Simulation summary

When Mg₂Cd₅STe₆ (Cm, No. 8) (uniaxial strain ε = +2% along [010]) is calculated with DFT (r2SCAN), the orientationally averaged effective hole mass (harmonic average) is 0.487 m₀, the E_strain is 1.528 meV atom⁻¹ and the axial stress under uniaxial loading (tensile positive) is 0.779 GPa.